DFT results

## amorphous InGaZnO4 of low density (4.75 g/cm³), O atom (neighbours Zn at 1.90 Å (which has 5 O), In at 2.01 Å (4 O), In at 2.03 Å (5 O)), defect-free, quenched sample 2, 1 eV broadening, energy scale calibrated to ZnO's measured peak
LAK with a full core hole on r2SCAN geometries results
remark: not checked against measurements; a learned potential made the glass
O K-edge absorption cross section at the 1st of 3 peaks: 1.01 Mb
σ_peak (O K-edge, 2nd of 3 peaks): 0.67 Mb
O K-edge absorption cross section at the 3rd of 3 peaks: 0.69 Mb